Task: estimate the hybrid DFT (HSE06) result for ZrO2 in the polar orthorhombic Pca2_1 structure with Ce replacing 6.25% of the cations, the dopants filling adjacent (001) cation planes of the polar phase in turn (no external stress, supercell composition Zr30Ce2O64) (remark: not checked against measurements).
Answer: lattice constant a 5.287 Å, lattice constant b 5.084 Å and lattice constant c 5.108 Å

Task: estimate the r2SCAN+rVV10 result for a surface Cu atom (bonded to 9 Cu, and to Si and I of the adsorbate; level with the adsorbate-free surface's top heavy atom) beside reacted SiH2I2 (split into H2ISi (on Cu) and I (on Cu)) on clean Cu(111) (surface concentration Γ = 1.14 nm⁻²) (remark: other products may be lower).
Answer: shortest bond length Cu-Cu 2.49 Å, longest bond length Cu-Cu 2.56 Å, bond length Cu-Si (to the adsorbate) 2.38 Å and bond length Cu-I (to the adsorbate) 2.75 Å